First-principles data

Calculations on ScInO3 [R32] (+2% biaxial strain in the (0001) plane) with DFT-PBEsol yield a strain along the (0001) plane normal of -2.022 %.